- (101) face of α-cristobalite (SiO2) bearing 4.9 single silanols (≡Si–OH) per square nanometre, reaction O-BF2* + H2O → O-BF(OH)* + HF (co-reactant's ligand exchange; following O-H* + BF3 → O-BF2* + HF; the grafted B is bonded to one O of the surface), 1.63 nm² surface cell: r2SCAN+rVV10 highest occupied level of the slab (after the step, with any gaseous product gone, relative to vacuum) -7.93 eV, lowest unoccupied level of the slab (after the step, with any gaseous product gone, relative to vacuum) -1.33 eV, change in the cell's outward dipole (after the step, with any gaseous product gone, from the surface before the step) 0.35 e Å